[PBEsol] ZnAl2Se3Te (P1), Cu_Zn center, 1 in 5 (remark: doubtful: the moment doesn't fit the electron count, so bands are partly filled on this k-mesh): net spin moment of the cell = 0.815 μB, largest spin moment on one atom = 0.157 μB
[HISS+SOC] BaMg2As2 (I4/mmm), (1 0 0) slab, 12.9 Å film: ionization energy = 4.25 eV
[rev-vdW-DF2] Pt7Sb (Fm-3m): density of states within about 0.4 eV of the Fermi level = 1.018 states/eV per atom
[LDA] Ag5Hg4P8Cl5 (C2/m), neutral V_P center (next to 1 Ag, 2 Hg and 1 P), 44-atom cell, from the pure elements (remark: doubtful: it includes the strain energy of another functional's geometry): defect formation energy = 2.70 eV
[PBEsol] Pd2In3 (P4/mbm), (100) surface, 3.6 Å film (remark: doubtful): density of states within about 0.2 eV of the Fermi level = 0.596 states/eV per atom
[DSH] CdHg2STe2 (C2): calculated widest gap near the Fermi level = 2.064 eV, calculated gap between filled and empty levels = 2.064 eV
[r2SCAN+rVV10] manganese(II) fluorosulfate (MnS2O6F2) (P-3): largest spin moment on one atom = 4.437 μB
[r2SCAN+rVV10] TaNb2Mo3 (Cmmm), Hf_Mo center (next to 4 Mo and 4 Nb), 1 in 12: density of states within about 0.4 eV of the Fermi level = 0.822 states/eV per atom
[PBEsol] Ni6GaAl5 (Cmmm), (0 1 0) slab, 12.2 Å film: work function = 4.80 eV
[r2SCAN] Mn3Ge (Pm-3n) (remark: doubtful): shear modulus (Hill average) = 49.93 GPa, Young's modulus (Hill average) = 125.7 GPa, elastic constant C11 = 198.2 GPa, elastic constant C12 = 31.22 GPa, elastic constant C44 = 34.93 GPa, Poisson's ratio (Hill average) = 0.259
[r2SCAN+rVV10] K2NaAlP2 (Ibam), Sr_K center, 1 in 8 (remark: doubtful: the moment doesn't fit the electron count, so bands are partly filled on this k-mesh): net spin moment of the cell = 0.778 μB, largest spin moment on one atom = 0.084 μB
[HSE06] BaCa3Pd (Pm-3m), neutral B_i center, 40-atom cell: density of states within about 0.4 eV of the Fermi level = 0.727 states/eV per atom
[HSE06] SnGe3Se2Te2 (Cm): calculated band gap = 0.52 eV
[EV93] LuSi2NbO8 (I-4), neutral Nb vacancy, 48-atom cell: net spin moment of the cell = 5.003 μB, largest spin moment on one atom = 0.434 μB
[vdW-DF-cx] Ti2Ir2SiGe (P-6m2) (remark: doubtful: the cell and its end members may not have kept one structure): energy of mixing from TiIrGe and TiIrSi in the P-6m2 structure = 7.245 meV/atom
[r2SCAN+rVV10] GeSiO4 (Cmmm), As_O center (next to 2 Ge and 1 Si), 1 in 32: substitution energy = 10.44 eV
[PET-OMat-S (machine-learned potential)] Ti5Zn4Al (P4/mmm), (1 1 0) slab, 5.9 Å film: surface energy = 1.60 J/m2
[GFN1-xTB (tight binding)] YMo6Se8 (R-3): density of states within about 0.4 eV of the Fermi level = 0.873 states/eV per atom
[HSE06] Mg2YNi (Cmcm), (0 1 0) slab, 9.9 Å film: density of states within about 0.2 eV of the Fermi level = 0.506 states/eV per atom
[HSE06] Co2PtNi2Al5 (P4/mmm), (1 0 1) slab, 5.5 Å film: net moment = 0.37 μB/atom
[HSE06] Mg2LaSi2 (P4/mmm), Zn_Si center, 1 in 16: substitution energy = 0.64 eV
[HSE06] Y3Sc3IrTe2 (P31m), neutral N_i center, 27-atom cell, from the pure elements (remark: doubtful: it includes the strain energy of another functional's geometry): defect formation energy = -2.66 eV
[r2SCAN] Au2In6Sn (P-3m1), (10-10) slab, 8.0 Å film: work function = 4.10 eV
[PBEsol] TiNb5Mo6 (Immm), neutral Nb vacancy (site 3 of 3), 24-atom cell: density of states within about 0.4 eV of the Fermi level = 0.954 states/eV per atom
[PBEsol] Eu2CoS2Te2O14 (P-1), N_O center (site 7 of 7), 1 in 28: substitution energy = 4.06 eV
[BEEF-vdW] TaVPd10 (C2/m): density of states within about 0.4 eV of the Fermi level = 0.817 states/eV per atom, spin polarisation near the Fermi level = 25.82 %, largest spin moment on one atom = 1.412 μB, energy of mixing from VPd5 and TaPd5 in the Cmmm structure = -5.275 meV/atom
[PBEsol] Rh2Al5 (P63/mmc), Mg_Rh center (12-fold site), 1 in 8: substitution energy = 3.87 eV
[PBEsol] K2PuCl6 (C2/m), (001) surface, 12.0 Å film (remark: doubtful: the cells may differ in a second way, such as a distortion that only some of them made, so their differences needn't come from the stated change): ionization energy = 5.68 eV
[r2SCAN] ScZr2Fe, (001)-oriented film, about 8 Å thick (on the ordered crystal's own axes), with Ru for the outermost Fe: work function = 3.67 eV
[BEEF-vdW] Ti3ZnO (Cmcm), neutral V_O center, 30-atom cell: density of states within about 0.4 eV of the Fermi level = 0.867 states/eV per atom
[optB88-vdW] CaY2Au3 (P4/mmm): density of states within about 0.2 eV of the Fermi level = 0.684 states/eV per atom
[vdW-DF-cx] AgAlSTe (Cc) (remark: doubtful: it includes the strain energy of another functional's geometry): energy of formation = -0.52 eV/atom